HSE06 gives Ti on Al's site in wurtzite AlN (P63mc) (charge -1, spin 1, about C3v symmetry, nucleus: Al with 4 N at 1.89 to 1.93 Å, 4.73 Å from the atom with the most spin) an e²qQ/h of ²⁷Al of 2.39 MHz, a η_EFG of 0.00 and an integrated spin magnetization in the atom's Voronoi volume of 0.001 electrons.

DD-PBE0 on HSE06 geometries gives a N_O-Ca_Al pair in alpha-Al2O3 (charge +1, spin 1/2, about C1 symmetry, nucleus: Al with 4 O at 1.75 to 2.13 Å and 1 N at 1.88 Å, 1.88 Å from the atom with the most spin) (remark: this charge is never the stable one) an e²qQ/h of ²⁷Al of 8.87 MHz and an integrated spin magnetization in the atom's Voronoi volume of -0.003 electrons.